First-principles data

* CaClI (No. 164): r²SCAN ρ 3.16 g/cm^3, energy relative to competing phases 33 meV atom⁻¹, cohesion energy 3.82 eV atom⁻¹
* BiNaSe₂ (No. 166): r2SCAN+rVV10 ρ 6.14 g/cm^3, energy relative to competing phases -84 meV atom⁻¹, cohesion energy 3.13 eV atom⁻¹ [experimental value: BiNaSe2 (NaCl type, disordered cations, Fm-3m): density 6.4 g/cm³ (powder, pycnometer)]
* CrGa₂SbTe₃ (No. 160): r2SCAN+rVV10 ρ 5.84 g/cm^3, cohesion energy 3.21 eV atom⁻¹
* ordered Na₀.₆Li₁.₄S (No. 107): r2SCAN+rVV10 ρ 1.88 g/cm^3, energy relative to competing phases 27 meV atom⁻¹, cohesion energy 3.43 eV atom⁻¹
* Cl₂Co (No. 122): r2SCAN+rVV10 ρ 3.04 g/cm^3, energy relative to competing phases 51 meV atom⁻¹, cohesion energy 3.56 eV atom⁻¹ [experimental value: Cl2Co (R-3m): density 3.367 g/cm³ (298 K), cohesive energy 3.42 eV per atom (heats of formation)]
* BF₈Nb (No. 13): r²SCAN ρ 2.71 g/cm^3, energy relative to competing phases 53 meV atom⁻¹, cohesion energy 5.12 eV atom⁻¹
* BeNi₂V (No. 123): r²SCAN ρ 7.28 g/cm^3, energy relative to competing phases 2 meV atom⁻¹, cohesion energy 4.78 eV atom⁻¹, Fermi-level density of states 0.57 per eV per atom
* Pd₂Te₃Tl (No. 166): r²SCAN ρ 7.73 g/cm^3, energy relative to competing phases 15 meV atom⁻¹, cohesion energy 3.25 eV atom⁻¹
* Rb₄S₁₀Sc₅ (No. 12): r²SCAN ρ 3.07 g/cm^3, cohesion energy 4.71 eV atom⁻¹, Fermi-level density of states 0.27 per eV per atom
* FO₄PTe (No. 9): r²SCAN ρ 3.86 g/cm^3, energy relative to competing phases -28 meV atom⁻¹, cohesion energy 4.48 eV atom⁻¹
* Cs3Mo2Cl9 (R3m): PBE ρ 3.40 g/cm^3, energy relative to competing phases 8 meV atom⁻¹, cohesion energy 3.46 eV atom⁻¹
* Ca₃Sb₃Sc (No. 161): r2SCAN+rVV10 ρ 4.47 g/cm^3, energy relative to competing phases -21 meV atom⁻¹, cohesion energy 3.97 eV atom⁻¹
* AgMgSc (No. 129): r²SCAN ρ 4.79 g/cm^3, energy relative to competing phases 15 meV atom⁻¹, cohesion energy 3.04 eV atom⁻¹, Fermi-level density of states 0.37 per eV per atom
* Ce₂Fe₁₅Ga₂ (No. 166): r²SCAN ρ 7.76 g/cm^3, energy relative to competing phases 134 meV atom⁻¹, cohesion energy 4.40 eV atom⁻¹, Fermi-level density of states 0.77 per eV per atom
* LaS₃Sc (No. 62): PBE ρ 4.05 g/cm^3, energy relative to competing phases -20 meV atom⁻¹, cohesion energy 5.61 eV atom⁻¹
* VO (Cmcm): r²SCAN ρ 5.71 g/cm^3, cohesion energy 5.98 eV atom⁻¹ [experimental value: VO (Fm-3m): cohesive energy 1195 kJ/mol (heats of formation); VO (cubic, defect NaCl type, Fm-3m): density 5.76 g/cm³]